DFT results

Crystal & Symmetry & Theory & Result \\
\hline
Al7Ta4Sc2 & R-3m, No. 166 & r2SCAN & density ρ 7.52 g/cm3; formation energy with respect to competing phases 1 meV/atom; cohesive energy 5.42 eV atom⁻¹; density of states at the Fermi level 0.34 per eV per atom \\
Ni2Pr2Li & Immm, No. 71 & r2SCAN & density ρ 6.41 g/cm3; formation energy with respect to competing phases 57 meV/atom; density of states at the Fermi level 0.72 per eV per atom \\
LuTe2 & Pnnm, No. 58 & r2SCAN & density ρ 7.03 g/cm3; formation energy with respect to competing phases 48 meV/atom; cohesive energy 4.20 eV atom⁻¹ \\
In2Ni2O7 & Fd-3m, No. 227 & r2SCAN & density ρ 6.91 g/cm3; formation energy with respect to competing phases -31 meV/atom; cohesive energy 4.45 eV atom⁻¹ \\
Nb2HfBa2Cs2O10 & I4/mmm, No. 139 & r2SCAN & density ρ 6.50 g/cm3; formation energy with respect to competing phases 6 meV/atom; cohesive energy 6.19 eV atom⁻¹ \\
Al3GaRh2Mn & R3m, No. 160 & r2SCAN & density ρ 6.61 g/cm3; formation energy with respect to competing phases 26 meV/atom; cohesive energy 4.71 eV atom⁻¹; density of states at the Fermi level 0.27 per eV per atom \\
Ti9N7 & C2/m, No. 12 & r2SCAN & density ρ 5.17 g/cm3; formation energy with respect to competing phases 24 meV/atom; cohesive energy 6.50 eV atom⁻¹; density of states at the Fermi level 0.48 per eV per atom \\
AgMgGe22O46 & P-1 & r2SCAN & density ρ 5.98 g/cm3; formation energy with respect to competing phases 58 meV/atom; cohesive energy 4.90 eV atom⁻¹ \\
Al3CuO6 & C2, No. 5 & r2SCAN+U & density ρ 4.57 g/cm3; formation energy with respect to competing phases 55 meV/atom \\
CoFe2Ge & Cmcm, No. 63 & r2SCAN & density ρ 8.30 g/cm3; formation energy with respect to competing phases 95 meV/atom; cohesive energy 4.53 eV atom⁻¹; density of states at the Fermi level 0.60 per eV per atom \\
Ti7O3 & P6_3, No. 173 & PBEsol & density ρ 5.13 g/cm3; formation energy with respect to competing phases 8 meV/atom; density of states at the Fermi level 0.61 per eV per atom \\
GdNaI4 & P2/m, No. 10 & r2SCAN & density ρ 4.54 g/cm3; cohesive energy 3.23 eV atom⁻¹ \\